Compound, Space group, Method, Remark, Site magnetic moment (max.) [μB], Saturation magnetic polarisation J_s [T], Fermi-level spin polarization magnitude [%], FM stabilisation energy against the most favourable competing order [meV per magnetic atom]
In2 Ni4 O12 Rh1 Ru1, "P1, No. 1", r2SCAN, -, 1.40, 0.17, 100, -76
S38 Ta6 Ti1 V12 W1, "P1, No. 1", r2SCAN, the magnetic order is undecided, 1.78, 0.00, 0.00, -20